Calculated properties

crystal & symmetry & method & volume per atom [Å³ per atom] \\
\hline
Sn3Ge & C2/m & LDA & 30.1 \\